DFT results

a-Si₄O₅N₂, one CH4 molecule, at one cell's bottleneck, in a ring of 6 Si, 1 N and 5 O atoms, centred 2.07 Å from the nearest atom of the undisturbed glass, closest contact H to O 1.82 Å by PBE0-D3(BJ) on r²SCAN+rVV10 geometries (remark: not checked against measurements; a learned potential made the glass) -> barrier to permeation (highest point of the easiest path through the glass, relative to the free gas) 3.20 eV, barrier to diffusion (highest point of the easiest path through the glass, relative to the lowest site) 3.21 eV
reactant complex of the gas-phase protolysis WH2Cp2 + HCOOH → WH(HCOO)Cp2 + H2, singlet by PW6B95-D3(BJ)//ωB97X-D3(BJ) (remark: not checked against measurements) -> enthalpy at 298 K relative to the separated reactants -38.6 kJ/mol
isolated neutral He–Sn diatomic system, lowest electronic state found by scalar-relativistic r²SCAN -> highest occupied orbital energy (0.1 Å apart) -5.79 eV, highest occupied orbital energy (0.125 Å apart) -5.83 eV, highest occupied orbital energy (0.15 Å apart) -5.84 eV, highest occupied orbital energy (0.2 Å apart) -5.91 eV, highest occupied orbital energy (0.25 Å apart) -6.17 eV, highest occupied orbital energy (0.3 Å apart) -6.32 eV
a 3-atom Cu cluster on Ru(0001), with a quarter layer of O in hcp hollows (2×2), unreacted with the surface by r²SCAN+rVV10 (remark: this method missed its lab check; the slab's magnetism may be an artefact) -> energy of the heaped or upright form less the flat-lying form 1.37 eV